- rhombohedral Ti4VC2N3 (space group #160), point defect Pb_{Ti} (site 1 of 4), 1 out of 16: SevenNet-0 (machine-learned potential) substitution energy E_sub 6.78 eV
- Au2AgZn (space group P4/mmm), neutral Au-on-Zn antisite, 32-atom cell: r2SCAN DOS within ~0.4 eV of EF 0.258 states/eV per atom
- trigonal Y3RuAl3Sn2 (space group #157), point defect Va_{Y} (q = 0), 27 atoms per supercell, pure elements as reference: r2SCAN formation enthalpy 3.67 eV
- tetragonal Ta7Nb (space group #139), point defect Zr_{Ta} (site 1 of 3), 3.57% Zr doping: TM DOS within ~0.4 eV of EF 1.368 states/eV per atom
- tetragonal NbNiGe (space group #139): PBEsol enthalpy of formation -0.52 eV/atom
- tetragonal LaZn3Si(100) (space group #107), t_film = 6.2 Å: vdW-DF2 WF 3.28 eV
- CdZn3Se3Te (space group P3m1), (11-20) surface, 10.3 Å film: r2SCAN surface formation energy 0.19 J/m²
- Au5Ag, (10-10)-cut slab, ~9 Å thick ({11-20} of the parent hexagonal lattice), outermost Au replaced by Cu: HSE06 WF 4.25 eV
- hexagonal Zr6MnPb2 (space group #189): LDA volume 20.9 Å^3/atom
- trigonal Cd2ZnSe3 (space group #156), point defect Ag_{Cd} (site 2 of 2), 1 out of 8: r2SCAN+D3(BJ)-ATM substitution energy E_sub 1.91 eV
- AlB2-type TaB2(10-11), t_film = 12.4 Å: r2SCAN+SOC surface formation energy 1.51 J/m²
- InGa4As2Sb3 (space group R3m), P substituting for Sb (site 3 of 3), 1 in 9: LDA (remark: doubtful: it includes the strain energy of another functional's geometry) substitution energy E_sub -0.29 eV
- trigonal GaAl3P2As2(11-20) (space group #156), t_film = 7.9 Å: HSE06 CBM depth below vacuum 3.60 eV
- La3ScN2O3 (space group Cm): HSE06 enthalpy of formation -2.54 eV/atom
- Pd3AuBi2Sb6 (space group R-3), P substituting for Bi, 1 in 8: mBEEF (remark: doubtful: it includes the strain energy of another functional's geometry) substitution energy E_sub 0.23 eV
- rhombohedral Al7P2As3Sb2 (space group #160), point defect Va_{Al} (q = 0) (site 4 of 7), periodic cell with 56 atoms: HSE06 (remark: doubtful: the moment doesn't fit the electron count, so bands are partly filled on this k-mesh) calculated width of the largest electronic gap close to EF 0.537 eV, calculated energy separation between the highest filled and lowest empty states 0.000 eV, total magnetic moment per cell 2.249 μB, maximum site-projected spin moment 0.304 μB